{"compound": "HgMg3STe3", "space_group": "Amm2", "method": "r²SCAN", "hole mass (harmonic mean over directions) [m_e]": 0.381}
{"compound": "rhombohedral Sn3N4", "space_group": "R-3m", "method": "r²SCAN", "hole mass (harmonic mean over directions) [m_e]": 0.116}
{"compound": "rhombohedral Mg2Cd3SeTe4", "space_group": "R3m", "method": "r²SCAN", "hole mass (harmonic mean over directions) [m_e]": 0.338}
{"compound": "monoclinic CoAsS4", "space_group": "C2/m", "method": "r2SCAN+rVV10", "hole mass (harmonic mean over directions) [m_e]": 0.884}
{"compound": "K2CaCdSb2", "space_group": "P-4m2", "method": "SCAN+rVV10", "remark": "doubtful", "hole mass (harmonic mean over directions) [m_e]": 0.321}
{"compound": "monoclinic CaIn2O4", "space_group": "P21/m", "method": "HSE", "hole mass (harmonic mean over directions) [m_e]": 1.718, "shear modulus (Hill average) [GPa]": 41.97, "Young's modulus (Hill average) [GPa]": 111.1, "highest zone-centre vibration of the computed cell [cm⁻¹]": 589.4, "Poisson's ratio (Hill average)": 0.324, "longitudinal speed of sound in a polycrystal [km/s]": 5.362}
{"compound": "orthorhombic CaPbZr2O6", "space_group": "Imm2", "method": "r²SCAN", "hole mass (harmonic mean over directions) [m_e]": 1.843, "highest zone-centre vibration of the computed cell [cm⁻¹]": 778.9}
{"compound": "rhombohedral CsLi2As", "space_group": "R-3m", "method": "LDA (VWN)", "hole mass (harmonic mean over directions) [m_e]": 0.329}
{"compound": "trigonal SrSnP2O8", "space_group": "P-3", "method": "vdW-DF3-opt1", "hole mass (harmonic mean over directions) [m_e]": 1.953}
{"compound": "monoclinic GaAl2N2Sb", "space_group": "P21", "method": "LDA", "hole mass (harmonic mean over directions) [m_e]": 0.417}
{"compound": "hexagonal HgSnS2", "space_group": "P63mc", "method": "TASK", "hole mass (harmonic mean over directions) [m_e]": 1.046}
{"compound": "tetragonal Ba4PbTeSe4", "space_group": "I4/m", "method": "r²SCAN", "remark": "doubtful", "hole mass (harmonic mean over directions) [m_e]": 0.281}
{"compound": "RbIrS2", "space_group": "R-3m", "method": "r²SCAN", "hole mass (harmonic mean over directions) [m_e]": 0.858}
{"compound": "Cs2SiClBr5", "space_group": "I4mm", "method": "r²SCAN", "remark": "doubtful", "hole mass (harmonic mean over directions) [m_e]": 1.370}
{"compound": "tetragonal CsKNaLuF6", "space_group": "I-4", "method": "GGA-PBEsol", "remark": "doubtful", "hole mass (harmonic mean over directions) [m_e]": 8.961}
{"compound": "monoclinic Na2HgSiSSe3", "space_group": "Cm", "method": "r²SCAN", "remark": "doubtful", "hole mass (harmonic mean over directions) [m_e]": 0.947}
{"compound": "MgAgBr3", "space_group": "R-3", "method": "GGA-PBEsol", "hole mass (harmonic mean over directions) [m_e]": 1.112, "shear modulus (Hill average) [GPa]": 6.41, "Young's modulus (Hill average) [GPa]": 17.01, "elastic constant C11 [GPa]": 51.90, "elastic constant C12 [GPa]": 25.82}
{"compound": "Mg2CdZnTe3Se", "space_group": "Pmm2", "method": "HSE", "hole mass (harmonic mean over directions) [m_e]": 0.560, "energy of mixing from Mg2CdZnTe4 and Mg2CdZnSe4 in the Pmm2 structure [meV/atom]": 16.32}
{"compound": "monoclinic Sr2LaNbO6", "space_group": "C2/m", "method": "r²SCAN", "hole mass (harmonic mean over directions) [m_e]": 3.110}
{"compound": "tetragonal Al4PAs2Sb", "space_group": "P-4m2", "method": "HSE", "remark": "doubtful", "hole mass (harmonic mean over directions) [m_e]": 0.277}
{"compound": "orthorhombic Ba2CaF6", "space_group": "Immm", "method": "TASK", "remark": "doubtful", "hole mass (harmonic mean over directions) [m_e]": 5.213}
{"compound": "monoclinic Cs5Rb3Te4", "space_group": "Pm", "method": "r²SCAN", "hole mass (harmonic mean over directions) [m_e]": 1.442, "highest zone-centre vibration of the computed cell [cm⁻¹]": 92.80, "energy of mixing from Cs2Te and Rb2Te in the Pnma structure [meV/atom]": -0.275}
{"compound": "monoclinic MgZnCd2Se4", "space_group": "Cm", "method": "GGA-PBEsol", "hole mass (harmonic mean over directions) [m_e]": 0.253, "shear modulus (Hill average) [GPa]": 17.58, "Young's modulus (Hill average) [GPa]": 47.51, "highest zone-centre vibration of the computed cell [cm⁻¹]": 287.4, "Poisson's ratio (Hill average)": 0.351, "longitudinal speed of sound in a polycrystal [km/s]": 3.909}
{"compound": "tetragonal HgZn4SSe4", "space_group": "I-4m2", "method": "r²SCAN", "hole mass (harmonic mean over directions) [m_e]": 0.278}